Calculated properties

At the r²SCAN+rVV10 with HSE06 band edges level, P63/mmc VP(10-10) on F-43m BAs(100), fit 2 (remark: this method failed a lab check: a barrier's change between two metals on one substrate) shows an electron barrier of 1.48 eV and a hole barrier of 0.276 eV.